Within HSE06 on r²SCAN geometries, a Ga atom (bonded to 4 O; 3.06 Å from the defect) at interstitial H (charge -1; as H on metal; nearest metals In at 1.9 Å, In at 2.1 Å, Ga at 3.1 Å, Zn at 3.3 Å and Zn at 3.5 Å) in amorphous InGaZnO4 of low density (5.24 g/cm³) (remark: such values missed their lab check; a learned potential made the glass; usually not the lowest form at this charge; the sign means little, as η is near 1) is found to have a ⁷¹Ga C_Q of -12.1 MHz. A Ga atom (bonded to 5 O; 2.69 Å from the defect) at an O vacancy holding two H (charge +2; as one H on metal and a hydroxyl; the missing O was bonded to 3 Ga; nearest metals Ga at 1.8 Å, Ga at 1.8 Å, Ga at 2.6 Å, Ga at 3.1 Å and Ga at 3.5 Å) in amorphous Ga2O3 (a-Ga2O3) was studied in HSE06 on r²SCAN geometries (remark: such values missed their lab check; a learned potential made the glass), where its ⁷¹Ga C_Q equals 24.4 MHz. A Ga atom (bonded to 4 O at 1.80 to 1.86 Å) in amorphous In-Ga-Zn-O (In:Ga:Zn = 2:2:1) (quenched sample no. 6, free of defects) was studied in r²SCAN with semicore states (remark: such values missed their lab check; a learned potential made the glass), where its ⁷¹Ga C_Q equals -17.9 MHz. Within HSE06 on r²SCAN geometries, a Ga atom (bonded to 5 O at 1.83 to 2.11 Å) in amorphous In-Ga-Zn oxide (In:Ga:Zn = 10:1:1) (defect-free, quenched sample 2) (remark: such values missed their lab check; a learned potential made the glass) is found to have a ⁷¹Ga C_Q of 17.1 MHz. Within LAK on r²SCAN geometries, a Ga atom (bonded to 5 O; 3.50 Å from the defect) at an O vacancy holding one H (charge +1; as H on metal; the missing O was bonded to 3 Ga; nearest metals Ga at 1.8 Å, Ga at 2.0 Å, Ga at 2.0 Å, Zn at 3.2 Å and Ga at 3.4 Å) in amorphous oxide of Ga and Zn in the atomic ratio 5:1 (remark: such values missed their lab check; a learned potential made the glass; includes a lasting rearrangement of the glass) is found to have a ⁷¹Ga C_Q of 36.8 MHz. Within HSE06 on r²SCAN geometries, a Ga atom (bonded to 4 O at 1.83 to 1.90 Å) in amorphous In-Ga-Zn-O (In:Ga:Zn = 2:3:1) (quenched sample no. 2, free of defects) (remark: such values missed their lab check; a learned potential made the glass) is found to have a ⁷¹Ga C_Q of 11.3 MHz. Within r2SCAN, a Ga atom (bonded to 4 O; to 5 O without the defect; 2.48 Å from the defect) at interstitial H (charge -1; as H on metal; nearest metals Ga at 1.5 Å, Ga at 2.5 Å, In at 2.5 Å, Ga at 3.0 Å and Ga at 3.2 Å) in amorphous oxide of In and Ga in the atomic ratio 1:5 (remark: such values missed their lab check; a learned potential made the glass; usually not the lowest form at this charge; includes a lasting rearrangement of the glass) is found to have a ⁷¹Ga C_Q of 15.9 MHz and an electric-field-gradient (EFG) asymmetry η of 0.64. Within r2SCAN, a Ga atom (bonded to 4 O; to 5 O without the defect; 2.97 Å from the defect) at interstitial H (charge -1; as H on metal; nearest metals Zn at 1.8 Å, In at 1.8 Å, Zn at 3.0 Å, Ga at 3.0 Å and In at 3.0 Å) in amorphous In-Ga-Zn oxide (In:Ga:Zn = 2:1:2) (remark: such values missed their lab check; a learned potential made the glass; usually not the lowest form at this charge; includes a lasting rearrangement of the glass) is found to have a ⁷¹Ga C_Q of -15.3 MHz and an electric-field-gradient (EFG) asymmetry η of 0.74. A Ga atom (bonded to 4 O; 3.75 Å from the defect) at an O vacancy holding one H (charge +1; as H on metal; the missing O was bonded to 2 In and 1 Ga; nearest metals Ga at 1.7 Å, In at 2.2 Å, In at 2.3 Å, Zn at 2.7 Å and Zn at 3.5 Å) in amorphous In-Ga-Zn-O (In:Ga:Zn = 4:2:3) was studied in r2SCAN (remark: such values missed their lab check; a learned potential made the glass), where its ⁷¹Ga C_Q equals 16.0 MHz and its electric-field-gradient (EFG) asymmetry η equals 0.15. Within LAK on r²SCAN geometries, a Ga atom (with a share of the trapped electrons; neighbours O at 1.84, 1.92 and 1.95 Å; nearest metal Zn at 2.35 Å; 2.82 Å from the defect) at interstitial H (charge -1; as a hydroxyl; nearest metals Zn at 2.3 Å, In at 2.6 Å, Ga at 2.7 Å, In at 2.8 Å and Ga at 2.8 Å) in amorphous In-Ga-Zn-O (In:Ga:Zn = 1:1:4) (remark: such values missed their lab check; a learned potential made the glass; it may ionize in a larger cell; metals trap two of the electrons, and in HSE06 such forms are almost never as stable as charge +1) is found to have a ⁷¹Ga C_Q of -25.3 MHz and an electric-field-gradient (EFG) asymmetry η of 0.38. A Ga atom (bonded to 4 O; to 5 O without the defect; 3.97 Å from the defect) at interstitial H (charge -1; as H on metal; nearest metals Ga at 1.7 Å, In at 1.9 Å, Zn at 2.7 Å, In at 3.1 Å and Zn at 3.2 Å) in amorphous In-Ga-Zn oxide (In:Ga:Zn = 1:1:2) was studied in HSE06 on r²SCAN geometries (remark: such values missed their lab check; a learned potential made the glass; usually not the lowest form at this charge), where its ⁷¹Ga C_Q equals -14.7 MHz. A Ga atom (neighbours O at 1.82, 1.83 and 1.85 Å; H at 1.63 Å; nearest metal Ga at 3.23 Å; 1.63 Å from the defect) at an O vacancy holding one H (charge +1; as H on metal; the missing O was bonded to 3 In and 1 Ga; nearest metals Ga at 1.7 Å, In at 2.2 Å, In at 2.5 Å, Ga at 3.3 Å and In at 3.4 Å) in amorphous oxide of In and Ga in the atomic ratio 3:1 was studied in HSE06 on r²SCAN geometries (remark: such values missed their lab check; a learned potential made the glass), where its ⁷¹Ga C_Q equals -8.2 MHz and its electric-field-gradient (EFG) asymmetry η equals 0.48. Within HSE06 on r²SCAN geometries, a Ga atom (bonded to 4 O; 2.95 Å from the defect) at an O vacancy holding one H (charge -1; as H on metal; the missing O was bonded to 1 In, 1 Ga and 1 Zn; nearest metals Ga at 1.7 Å, In at 2.1 Å, Zn at 2.5 Å, Ga at 2.9 Å and Ga at 3.1 Å) in amorphous In-Ga-Zn-O (In:Ga:Zn = 1:2:1) (remark: such values missed their lab check; a learned potential made the glass; it may ionize in a larger cell; metals trap two of the electrons, and in HSE06 such forms are almost never as stable as charge +1) is found to have a ⁷¹Ga C_Q of 18.3 MHz. Within LAK on r²SCAN geometries, a Ga atom (bonded to 4 O at 1.80 to 1.89 Å) (the lower in coupling of 2 such) in amorphous oxide of In and Ga in the atomic ratio 1:1 (quenched sample no. 4, free of defects) (remark: such values missed their lab check; a learned potential made the glass) is found to have a ⁷¹Ga C_Q of -16.0 MHz. A Ga atom (bonded to 4 O; 3.61 Å from the defect) at interstitial H (charge -1; as H on metal; nearest metals Zn at 1.6 Å, Zn at 1.7 Å, Zn at 2.7 Å, Zn at 3.0 Å and Zn at 3.0 Å) in amorphous In-Ga-Zn-O (In:Ga:Zn = 1:3:6) was studied in r2SCAN (remark: such values missed their lab check; a learned potential made the glass; usually not the lowest form at this charge), where its ⁷¹Ga C_Q equals -18.6 MHz and its electric-field-gradient (EFG) asymmetry η equals 0.59. A Ga atom (bonded to 5 O; to 4 O without the defect; 3.48 Å from the defect) at interstitial H (charge +1; as a hydroxyl; nearest metals Zn at 2.5 Å, In at 2.5 Å, Ga at 2.5 Å, Zn at 2.6 Å and In at 2.7 Å) in amorphous In-Ga-Zn oxide (In:Ga:Zn = 1:3:2) was studied in LAK on r²SCAN geometries (remark: such values missed their lab check; a learned potential made the glass), where its ⁷¹Ga C_Q equals 6.5 MHz. A Ga atom (bonded to 4 O; 3.19 Å from the defect) at interstitial H (charge -1; as a hydroxyl; nearest metals Ga at 2.5 Å, In at 2.6 Å, Ga at 2.6 Å, In at 2.8 Å and Ga at 2.9 Å) in amorphous oxide of In and Ga in the atomic ratio 1:2 was studied in LAK on r²SCAN geometries (remark: such values missed their lab check; a learned potential made the glass; metals trap two of the electrons, and in HSE06 such forms are almost never as stable as charge +1; includes a lasting rearrangement of the glass), where its ⁷¹Ga C_Q equals -30.5 MHz. Within r2SCAN, a Ga atom (bonded to 4 O at 1.85 to 1.91 Å) in amorphous In-Ga-Zn-O (In:Ga:Zn = 3:1:2) (quenched sample no. 3, free of defects) (remark: such values missed their lab check; a learned potential made the glass; the sign means little, as η is near 1) is found to have a ⁷¹Ga C_Q of 12.4 MHz and an electric-field-gradient (EFG) asymmetry η of 0.93. Within r2SCAN, a Ga atom (bonded to 6 O; 3.97 Å from the defect) at an O vacancy holding two H (charge 0; as two H on metals; the missing O was bonded to 4 In; nearest metals In at 1.9 Å, In at 2.4 Å, In at 2.6 Å, In at 3.5 Å and In at 3.6 Å) in amorphous In-Ga-Zn-O (In:Ga:Zn = 2:1:1) (remark: such values missed their lab check; a learned potential made the glass; includes a lasting rearrangement of the glass; the sign means little, as η is near 1) is found to have a ⁷¹Ga C_Q of 6.7 MHz and an electric-field-gradient (EFG) asymmetry η of 0.90.